Crystal  Space group  Functional  Result
orthorhombic PrGeSi  Imma, No. 74  r2SCAN meta-GGA  unscreened plasma energy of free electrons 5.11 eV; least unscreened plasma energy over polarisations 4.28 eV; lowest plasmon 14.56 eV; plasmonic quality −ε1/ε2 at 633 nm 0.40; sunlight absorbed by an opaque piece 36 %; daylight through a 10 nm film 24 %
tetragonal YPd6Al  P4/mmm, No. 123  r2SCAN meta-GGA  unscreened plasma energy of free electrons 3.94 eV; least unscreened plasma energy over polarisations 3.82 eV; sunlight absorbed by an opaque piece 43 %; daylight through a 10 nm film 17 %; width of hyperbolic range 0.00 eV; mean interband ε2 from 800 to 2500 nm 31
orthorhombic Y2NiGa3  Pmm2, No. 25  r2SCAN meta-GGA  unscreened plasma energy of free electrons 4.40 eV; least unscreened plasma energy over polarisations 2.66 eV; lowest plasmon 14.23 eV; plasmonic quality −ε1/ε2 at 633 nm 0.47; sunlight absorbed by an opaque piece 42 %; daylight through a 10 nm film 36 %
monoclinic SrMg11Rh  C2/m, No. 12  r2SCAN meta-GGA  unscreened plasma energy of free electrons 4.06 eV; least unscreened plasma energy over polarisations 3.64 eV; lowest plasmon 10.63 eV; plasmonic quality −ε1/ε2 at 633 nm 1.1; sunlight absorbed by an opaque piece 23 %; daylight through a 10 nm film 27 %
Th6C3N2H  C2/m  r2SCAN meta-GGA  unscreened plasma energy of free electrons 3.66 eV; least unscreened plasma energy over polarisations 3.38 eV; lowest plasmon 15.18 eV; sunlight absorbed by an opaque piece 49 %; daylight through a 10 nm film 47 %; width of hyperbolic range 0.00 eV
Y3Pd2Ge3  Cmcm  r2SCAN meta-GGA  unscreened plasma energy of free electrons 2.66 eV; least unscreened plasma energy over polarisations 1.70 eV; lowest plasmon 14.96 eV; sunlight absorbed by an opaque piece 51 %; daylight through a 10 nm film 31 %; width of hyperbolic range 0.00 eV
orthorhombic Sc6Rh5Al  Immm, No. 71  r2SCAN meta-GGA  unscreened plasma energy of free electrons 3.16 eV; least unscreened plasma energy over polarisations 3.09 eV; lowest plasmon 12.77 eV; plasmonic quality −ε1/ε2 at 633 nm 0.42; sunlight absorbed by an opaque piece 41 %; daylight through a 10 nm film 47 %
Ti3Co2In  P4/mmm  r2SCAN meta-GGA  unscreened plasma energy of free electrons 2.42 eV; least unscreened plasma energy over polarisations 1.27 eV; lowest plasmon 14.52 eV; sunlight absorbed by an opaque piece 46 %; daylight through a 10 nm film 21 %; width of hyperbolic range 0.00 eV
orthorhombic Mg3ZnGa2  Ibam, No. 72  r2SCAN meta-GGA  unscreened plasma energy of free electrons 6.05 eV; least unscreened plasma energy over polarisations 4.42 eV; lowest plasmon 12.81 eV; sunlight absorbed by an opaque piece 30 %; daylight through a 10 nm film 7 %; width of hyperbolic range 0.00 eV
orthorhombic Ca2Ni7P4  Pmn21, No. 31  r2SCAN meta-GGA  unscreened plasma energy of free electrons 1.97 eV; least unscreened plasma energy over polarisations 1.34 eV; plasmonic quality −ε1/ε2 at 633 nm 0.19; sunlight absorbed by an opaque piece 45 %; daylight through a 10 nm film 34 %; mean interband ε2 from 800 to 2500 nm 37
monoclinic La4SiAsS2  P2/m, No. 10  r2SCAN+rVV10  unscreened plasma energy of free electrons 3.28 eV; lowest plasmon 11.82 eV; sunlight absorbed by an opaque piece 66 %; daylight through a 10 nm film 54 %; width of hyperbolic range 0.00 eV; mean interband ε2 from 800 to 2500 nm 4.7
rhombohedral La2PtP  R-3m, No. 166  r2SCAN+rVV10  unscreened plasma energy of free electrons 3.53 eV; least unscreened plasma energy over polarisations 3.21 eV; lowest plasmon 1.39 eV; width of clear window above plasmon 0.00 eV; sunlight absorbed by an opaque piece 59 %; daylight through a 10 nm film 36 %
Hf6RuZn  I4/mmm  r2SCAN meta-GGA  unscreened plasma energy of free electrons 3.02 eV; least unscreened plasma energy over polarisations 2.93 eV; lowest plasmon 17.13 eV; plasmonic quality −ε1/ε2 at 633 nm 0.02; sunlight absorbed by an opaque piece 40 %; daylight through a 10 nm film 21 %
monoclinic Ba2MgGa3  Cm, No. 8  r2SCAN meta-GGA  unscreened plasma energy of free electrons 2.85 eV; least unscreened plasma energy over polarisations 2.69 eV; lowest plasmon 10.79 eV; sunlight absorbed by an opaque piece 46 %; daylight through a 10 nm film 19 %; width of hyperbolic range 0.00 eV
hexagonal BaPd3Ag2  P6/mmm, No. 191  r2SCAN meta-GGA  unscreened plasma energy of free electrons 3.72 eV; least unscreened plasma energy over polarisations 3.49 eV; lowest plasmon 4.94 eV; width of clear window above plasmon 0.00 eV; plasmonic quality −ε1/ε2 at 633 nm 0.03; sunlight absorbed by an opaque piece 47 %
tetragonal Ni5Si3  I4cm, No. 108  r2SCAN meta-GGA  unscreened plasma energy of free electrons 2.51 eV; least unscreened plasma energy over polarisations 1.62 eV; lowest plasmon 19.61 eV; plasmonic quality −ε1/ε2 at 633 nm 0.03; sunlight absorbed by an opaque piece 45 %; daylight through a 10 nm film 26 %
Sc2IrPt  P4/mmm  r2SCAN meta-GGA  unscreened plasma energy of free electrons 6.48 eV; least unscreened plasma energy over polarisations 5.31 eV; lowest plasmon 12.16 eV; plasmonic quality −ε1/ε2 at 633 nm 0.73; sunlight absorbed by an opaque piece 36 %; daylight through a 10 nm film 48 %
tetragonal CaTcIrSi2  I-4m2, No. 119  r2SCAN meta-GGA  unscreened plasma energy of free electrons 2.63 eV; least unscreened plasma energy over polarisations 1.41 eV; lowest plasmon 19.64 eV; sunlight absorbed by an opaque piece 50 %; daylight through a 10 nm film 31 %; width of hyperbolic range 0.00 eV
Y2NiGe4  Amm2  r2SCAN meta-GGA  unscreened plasma energy of free electrons 4.26 eV; least unscreened plasma energy over polarisations 2.95 eV; lowest plasmon 15.93 eV; sunlight absorbed by an opaque piece 46 %; daylight through a 10 nm film 23 %; width of hyperbolic range 0.00 eV
MgRhCuAg  F-43m  r2SCAN meta-GGA  unscreened plasma energy of free electrons 5.23 eV; plasmonic quality −ε1/ε2 at 633 nm 0.48; sunlight absorbed by an opaque piece 38 %; daylight through a 10 nm film 32 %; mean interband ε2 from 800 to 2500 nm 29
trigonal Y3Ir2  P-3m1, No. 164  r2SCAN meta-GGA  unscreened plasma energy of free electrons 4.12 eV; least unscreened plasma energy over polarisations 3.63 eV; lowest plasmon 10.99 eV; sunlight absorbed by an opaque piece 48 %; daylight through a 10 nm film 23 %; width of hyperbolic range 0.00 eV
hexagonal Sc3ZnGa3Ge2  P-62m, No. 189  r2SCAN meta-GGA  unscreened plasma energy of free electrons 3.05 eV; least unscreened plasma energy over polarisations 2.95 eV; lowest plasmon 15.24 eV; sunlight absorbed by an opaque piece 42 %; daylight through a 10 nm film 17 %; width of hyperbolic range 0.00 eV
orthorhombic Sr6Au5Sn  Immm, No. 71  r2SCAN meta-GGA  unscreened plasma energy of free electrons 3.66 eV; least unscreened plasma energy over polarisations 3.29 eV; lowest plasmon 9.80 eV; plasmonic quality −ε1/ε2 at 633 nm 1.2; sunlight absorbed by an opaque piece 39 %; daylight through a 10 nm film 60 %
ZrNb2Pd9  I4/mmm  r2SCAN meta-GGA  unscreened plasma energy of free electrons 4.09 eV; least unscreened plasma energy over polarisations 2.73 eV; lowest plasmon 9.57 eV; sunlight absorbed by an opaque piece 45 %; daylight through a 10 nm film 14 %; width of hyperbolic range 0.00 eV
tetragonal Sc4AgAl3  P4/mmm, No. 123  r2SCAN meta-GGA  unscreened plasma energy of free electrons 3.14 eV; least unscreened plasma energy over polarisations 2.54 eV; lowest plasmon 13.59 eV; plasmonic quality −ε1/ε2 at 633 nm 0.15; sunlight absorbed by an opaque piece 43 %; daylight through a 10 nm film 23 %
Ti3MoIr2  P4/mmm  r2SCAN meta-GGA  unscreened plasma energy of free electrons 3.32 eV; least unscreened plasma energy over polarisations 2.72 eV; lowest plasmon 11.32 eV; plasmonic quality −ε1/ε2 at 633 nm 0.13; sunlight absorbed by an opaque piece 39 %; daylight through a 10 nm film 17 %
tetragonal ZrTa4Mo5  P4/mmm, No. 123  r2SCAN meta-GGA  unscreened plasma energy of free electrons 6.88 eV; least unscreened plasma energy over polarisations 5.70 eV; lowest plasmon 14.63 eV; plasmonic quality −ε1/ε2 at 633 nm 0.19; sunlight absorbed by an opaque piece 33 %; daylight through a 10 nm film 26 %
orthorhombic WCoNiRu  Pmmm, No. 47  r2SCAN meta-GGA  unscreened plasma energy of free electrons 3.99 eV; least unscreened plasma energy over polarisations 3.64 eV; lowest plasmon 16.91 eV; plasmonic quality −ε1/ε2 at 633 nm 0.08; sunlight absorbed by an opaque piece 33 %; daylight through a 10 nm film 10 %
tetragonal BaZrPt  P4/nmm, No. 129  r2SCAN meta-GGA  unscreened plasma energy of free electrons 3.66 eV; least unscreened plasma energy over polarisations 2.85 eV; lowest plasmon 10.51 eV; plasmonic quality −ε1/ε2 at 633 nm 0.02; sunlight absorbed by an opaque piece 52 %; daylight through a 10 nm film 40 %
rhombohedral Ca2Pd6GeB  R-3m, No. 166  r2SCAN meta-GGA  unscreened plasma energy of free electrons 3.84 eV; least unscreened plasma energy over polarisations 3.29 eV; lowest plasmon 8.72 eV; sunlight absorbed by an opaque piece 42 %; daylight through a 10 nm film 27 %; width of hyperbolic range 0.00 eV
tetragonal Y2Pt4AlSi3  P-4m2, No. 115  r2SCAN meta-GGA  unscreened plasma energy of free electrons 4.79 eV; least unscreened plasma energy over polarisations 3.58 eV; lowest plasmon 18.07 eV; plasmonic quality −ε1/ε2 at 633 nm 0.43; sunlight absorbed by an opaque piece 42 %; daylight through a 10 nm film 44 %
tetragonal Fe6AlSn  P4/mmm, No. 123  r2SCAN meta-GGA  unscreened plasma energy of free electrons 5.82 eV; least unscreened plasma energy over polarisations 5.60 eV; plasmonic quality −ε1/ε2 at 633 nm 0.25; sunlight absorbed by an opaque piece 38 %; daylight through a 10 nm film 29 %; mean interband ε2 from 800 to 2500 nm 24